- SrLa$_2$Al$_2$VO$_9$ [I4/mmm, no. 139]: HSE06 (remark: the magnetic order is undecided) maximum atomic magnetic moment μ$_{max}$ 0.79 Bohr magnetons, spontaneous magnetization 0.07 T, FM stabilisation energy against the most favourable competing order 0.0 meV per magnetic atom